Calculated properties

Cu2HgGeSe2Te2 (Fmm2)
functional: PET-OMAD-S (machine-learned potential)
polycrystalline shear modulus in the Voigt-Reuss-Hill approximation: 18.62 GPa
E_Hill: 50.29 GPa
Voigt-Reuss-Hill Poisson ratio ν_VRH: 0.351
aggregate compressional wave velocity VP: 3.488 km s⁻¹
polycrystalline shear wave velocity: 1.673 km s⁻¹
Debye characteristic temperature from elastic data: 190.6 K

Ti4Cr4C3N (I4mm, #107)
functional: MACE-MPA-0 (machine-learned potential)
polycrystalline shear modulus in the Voigt-Reuss-Hill approximation: 150.3 GPa
E_Hill: 376.1 GPa
highest zone-center phonon frequency of the computed cell: 606.9 cm-1
mixing energy relative to TiCrN and TiCrC in the P4/nmm structure: 14.03 meV/atom
Voigt-Reuss-Hill Poisson ratio ν_VRH: 0.251
aggregate compressional wave velocity VP: 8.863 km s⁻¹

CsLaTl2I6 (R3)
functional: SevenNet-0 (machine-learned potential)
polycrystalline shear modulus in the Voigt-Reuss-Hill approximation: 1.58 GPa
E_Hill: 4.45 GPa
elastic modulus C11: 11.80 GPa
elastic modulus C12: 9.31 GPa
elastic modulus C13: 7.34 GPa
elastic modulus C33: 8.47 GPa

InGaSb2 (P3m1)
functional: DFT (PBEsol)
polycrystalline shear modulus in the Voigt-Reuss-Hill approximation: 23.94 GPa
E_Hill: 61.19 GPa
elastic modulus C11: 79.16 GPa
elastic modulus C12: 31.91 GPa
elastic modulus C13: 23.42 GPa
elastic modulus C33: 97.80 GPa